Computed values

diamond cubic Si (Fd-3m), interstitial Hf, in the lowest form on its migration path
functional: r²SCAN
remark: this method missed its lab check
relaxation volume (charge 0): 11.1 Å³

InGaZnO4 (indium gallium zinc oxide) (P2/m, No. 10), Tc replacing Ga, cation-ordered structure, lowest-energy configuration for each charge state
functional: HSE
remark: not checked against measurements
relaxation volume (charge +1, Fermi level at the valence band top): 7.4 Å³
relaxation volume (charge +1, Fermi level at the conduction band bottom): 11.1 Å³

cubic ZnSe (F-43m, No. 216), vacancy on the Se sublattice at the (111) intrinsic SF, charge state 0
functional: r²SCAN
relaxation volume (far from the fault): -14.4 Å³

orthorhombic Ni2Si (Pnma, No. 62), Si(i), Si-Si split interstitial at an Si site, axis close to ⟨201⟩
functional: r²SCAN
relaxation volume (144-site supercell): 19.0 Å³

C (Fd-3m), Os on C's site, in its lowest form at each charge
functional: r²SCAN
relaxation volume (charge +1, Fermi level at the valence band top): 14.2 Å³
relaxation volume (charge +1, Fermi level at the conduction band bottom): 15.0 Å³
slope of the formation energy with tensile biaxial strain in the (001) plane (charge +1, Fermi level at the valence band top, minimum over orientations): -738 meV/%
slope of the formation energy with tensile biaxial strain in the (001) plane (charge +1, Fermi level at the valence band top, maximum over orientations): -658 meV/%
slope of the formation energy with tensile strain under uniaxial stress along [110] (charge +1, Fermi level at the valence band top, minimum over orientations): -364 meV/%
slope of the formation energy with tensile strain under uniaxial stress along [110] (charge +1, Fermi level at the valence band top, maximum over orientations): -325 meV/%

MnP-type NiSi (Pnma), Cd on Ni's site
functional: RPBE
remark: not checked against measurements
relaxation volume: 13.7 Å³
slope of the formation energy with tensile biaxial strain in the (001) plane: -185 meV/%
slope of the formation energy with tensile strain under uniaxial stress along [100]: -36 meV/%

3C-SiC, Ni(Si), energetically preferred configuration in each charge state
functional: HSE
remark: not checked against measurements
relaxation volume (charge -1, Fermi level at the valence band top): 3.1 Å³
relaxation volume (charge -1, Fermi level at the conduction band bottom): 3.5 Å³
slope of the formation energy with tensile biaxial strain in the (001) plane (charge -1, Fermi level at the valence band top): -59 meV/%
slope of the formation energy with tensile strain under uniaxial stress along [110] (charge -1, Fermi level at the valence band top): -31 meV/%

ZB GaAs, V(As)–P(As), in the lowest-energy configuration along its migration path
functional: r²SCAN
remark: this method missed its lab check
relaxation volume (charge -1, Fermi level at the valence band top): -30.3 Å³
relaxation volume (charge -1, Fermi level at the conduction band bottom): -48.1 Å³

rhombohedral LaAlO3 (R-3c, No. 167), V(O)–V(Al), energetically preferred configuration in each charge state
functional: HSE
remark: rough, as the host's stress is far from linear; not checked against measurements
relaxation volume (charge -1, Fermi level at the valence band top): 4.0 Å³
relaxation volume (charge -1, Fermi level at the conduction band bottom): 5.5 Å³
slope of the formation energy with tensile biaxial strain in the (001) plane (charge -1, Fermi level at the valence band top): -68 meV/%
slope of the formation energy with tensile strain under uniaxial stress along [100] (charge -1, Fermi level at the valence band top, minimum over orientations): -42 meV/%
slope of the formation energy with tensile strain under uniaxial stress along [100] (charge -1, Fermi level at the valence band top, maximum over orientations): 14 meV/%

InAs (F-43m), As on In's site at the intrinsic stacking fault on (111), charge 0
functional: r²SCAN (VASP)
relaxation volume (far from the fault): 0.8 Å³

fluorite-type CoSi2, V(Co)
functional: GGA-PBEsol
remark: not checked against measurements
relaxation volume: -4.4 Å³
slope of the formation energy with tensile biaxial strain in the (001) plane: 41 meV/%
slope of the formation energy with tensile strain under uniaxial stress along [100]: 13 meV/%

zinc-blende SiGe (F-43m), B on Ge's site next to P on Ge's site, an ordered alloy, in its lowest form at each charge
functional: HSE
remark: not checked against measurements
relaxation volume (charge 0): -28.1 Å³
slope of the formation energy with tensile biaxial strain in the (001) plane (charge 0, minimum over orientations): 192 meV/%
slope of the formation energy with tensile biaxial strain in the (001) plane (charge 0, maximum over orientations): 196 meV/%
slope of the formation energy with tensile strain under uniaxial stress along [110] (charge 0, minimum over orientations): 90 meV/%
slope of the formation energy with tensile strain under uniaxial stress along [110] (charge 0, maximum over orientations): 94 meV/%

sinoite (Si2N2O), P(Si), energetically preferred configuration in each charge state
functional: DD-r²SCAN
remark: not checked against measurements
relaxation volume (charge +1, Fermi level at the valence band top): -8.0 Å³
relaxation volume (charge +1, Fermi level at the conduction band bottom): 2.2 Å³
slope of the formation energy with tensile biaxial strain in the (001) plane (charge +1, Fermi level at the valence band top): 130 meV/%
slope of the formation energy with tensile strain under uniaxial stress along [100] (charge +1, Fermi level at the valence band top): 64 meV/%

rock-salt TiC, B(C)
functional: r²SCAN
remark: not checked against measurements
relaxation volume: 2.3 Å³
slope of the formation energy with tensile biaxial strain in the (001) plane: -58 meV/%
slope of the formation energy with tensile strain under uniaxial stress along [100]: -23 meV/%

hexagonal VSi2 (P6_222, No. 180), fluorine displaced off-center from the vanadium lattice site
functional: r²SCAN
remark: another form has nearly the same energy
relaxation volume (243-site supercell): 5.4 Å³
distance from the defect atom to the nearest Si atom: 1.76 Å
displacement of the F defect atom from the center of its site: 1.10 Å
Bader charge of the F defect atom: -0.96 e

trigonal Ni2Al3 (P-3m1, No. 164), W(Al), Al site, Wyckoff position 2d
functional: r²SCAN
relaxation volume (180-site supercell): 3.1 Å³
distance from the defect atom to the nearest Ni atom: 2.41 Å
Bader charge of the W defect atom: 0.26 e